Calculated properties

formula & symmetry & case & functional & calculated band gap Eg [eV] \\
\hline
ZnGa2SiO6 & P-6m2, hexagonal & on the lattice of ZnGa2GeO6 & r2SCAN+D3(BJ) & 0.0 \\